First-principles data

r2SCAN run on ScZr2B6 (P6/mmm) finished: average Bader charge of Sc = 1.58 e, average Bader charge of Zr = 1.66 e, average Bader charge of B = -0.82 e
r2SCAN+rVV10 run on K2MgGeTe4 (I-42m) finished: average Bader charge of K = 0.79 e, average Bader charge of Mg = 1.60 e, average Bader charge of Ge = 0.45 e, average Bader charge of Te = -0.91 e
r2SCAN run on YScZn4 (F-43m) finished: average Bader charge of Y = 1.48 e, average Bader charge of Sc = 1.40 e, average Bader charge of Zn = -0.72 e
r2SCAN+rVV10 run on RbK2IBr4 (C2/c) finished: average Bader charge of Rb = 0.85 e, average Bader charge of K = 0.85 e, average Bader charge of I = 0.20 e, average Bader charge of Br = -0.69 e
r2SCAN run on ScTiGe (I4/mmm) finished: average Bader charge of Sc = 1.49 e, average Bader charge of Ti = 0.69 e, average Bader charge of Ge = -2.18 e
r2SCAN run on Mg4Pt15Zn (P4/mmm) finished: average Bader charge of Mg = 1.66 e, average Bader charge of Pt = -0.50 e, average Bader charge of Zn = 0.80 e
r2SCAN run on Mg5Pd6Sb (Cmmm) finished: average Bader charge of Mg = 1.59 e, average Bader charge of Pd = -1.34 e, average Bader charge of Sb = 0.10 e
r2SCAN run on VNiP (P-62m) finished: average Bader charge of V = 1.18 e, average Bader charge of Ni = -0.11 e, average Bader charge of P = -1.07 e
r2SCAN+U+rVV10 run on Li2Mn2Cl7 (C2/m) finished: average Bader charge of Li = 0.92 e, average Bader charge of Mn = 1.52 e, average Bader charge of Cl = -0.70 e
r2SCAN run on ZrAgAuZn (F-43m) finished: average Bader charge of Zr = 1.62 e, average Bader charge of Ag = -0.28 e, average Bader charge of Au = -1.17 e, average Bader charge of Zn = -0.16 e
r2SCAN run on CsCl-type burnt lime finished: average Bader charge of Ca = 1.51 e, average Bader charge of O = -1.51 e
r2SCAN run on TlBi2InO6 (R3) finished: average Bader charge of Tl = 1.59 e, average Bader charge of Bi = 1.92 e, average Bader charge of In = 1.94 e, average Bader charge of O = -1.23 e
r2SCAN run on TbHS (P-6m2) finished: average Bader charge of Tb = 1.88 e, average Bader charge of H = -0.60 e, average Bader charge of S = -1.28 e
r2SCAN+rVV10 run on CsTlBeBr4 (P21/m) finished: average Bader charge of Cs = 0.86 e, average Bader charge of Tl = 0.70 e, average Bader charge of Be = 1.69 e, average Bader charge of Br = -0.81 e
r2SCAN run on Sc5IrAg4 (P4/mmm) finished: average Bader charge of Sc = 1.57 e, average Bader charge of Ir = -1.99 e, average Bader charge of Ag = -1.46 e
r2SCAN run on FrHgF5 (Imma) finished: average Bader charge of Fr = 0.99 e, average Bader charge of Hg = 1.91 e, average Bader charge of F = -0.58 e
r2SCAN+U+rVV10 run on NaTl3MnCl6 (R-3c) finished: average Bader charge of Na = 0.88 e, average Bader charge of Tl = 0.76 e, average Bader charge of Mn = 1.44 e, average Bader charge of Cl = -0.77 e
r2SCAN run on La2CuZnO6 (R-3) finished: average Bader charge of La = 2.17 e, average Bader charge of Cu = 1.46 e, average Bader charge of Zn = 1.44 e, average Bader charge of O = -1.21 e
r2SCAN run on LaAg4In8 (I4/mmm) finished: average Bader charge of La = 1.40 e, average Bader charge of Ag = -0.35 e, average Bader charge of In = 0.00 e
r2SCAN+rVV10 run on CsRb2TaPo4 (I-42m) finished: average Bader charge of Cs = 0.74 e, average Bader charge of Rb = 0.78 e, average Bader charge of Ta = 1.31 e, average Bader charge of Po = -0.90 e
r2SCAN run on Tb3Au5Zn (Cmcm) finished: average Bader charge of Tb = 1.69 e, average Bader charge of Au = -1.07 e, average Bader charge of Zn = 0.27 e
r2SCAN run on ScNb2Mn3 (P4/mmm) finished: average Bader charge of Sc = 1.37 e, average Bader charge of Nb = 0.33 e, average Bader charge of Mn = -0.68 e
r2SCAN run on TaNiIr2 (P4/mmm) finished: average Bader charge of Ta = 1.70 e, average Bader charge of Ni = 0.02 e, average Bader charge of Ir = -0.86 e
r2SCAN+rVV10 run on HfI2Br2 (P2/c) finished: average Bader charge of Hf = 2.16 e, average Bader charge of I = -0.53 e, average Bader charge of Br = -0.55 e